Simulation summary

Al2Tm5Si (#63); r2SCAN meta-GGA; formation energy from the elements -0.48 eV per atom
MnCu2Sr2O2Se2 (#139); r2SCAN meta-GGA; crystallographic density D_x 5.90 g/cm³; energy above the convex hull of competing phases 100 meV/atom; cohesive energy 4.49 eV per atom